Calculated properties

r²SCAN+D3(BJ)-ATM predicts that C6H4BrNO in P21/c (external pressure of 6 GPa) has a CBM effective mass of 2.38 m0.

EV93 gives CdPb5Se6 in C2/m (remark: doubtful) a CBM effective mass of 0.25 m0.

GAM gives wurtzite CdSe in P63mc (applied [11-20]–[0001] shear of +2.25%) a CBM effective mass of 0.06 m0. When unstrained CdSe (P63mc) is measured, the electron mass is 0.13 m_e (mean value).

vdW-DF3-opt1 predicts that PbLa2I2 in R-3m (under biaxial strain of -0.5% in the (001) plane) (remark: doubtful: the gap is so narrow that the bands may be inverted) has a CBM effective mass of 0.29 m0.

r2SCAN predicts that Ba4Ge2N4Br2ICl in P1 has a CBM effective mass of 0.46 m0.

PBEsol predicts that Ti2HfBa3O9 in Amm2 has a CBM effective mass of 0.81 m0.

PBEsol gives CdLiKO2 in C2/m a CBM effective mass of 0.37 m0.

r2SCAN predicts that Ag2Li2TiS4 in Aem2 has a CBM effective mass of 1.24 m0.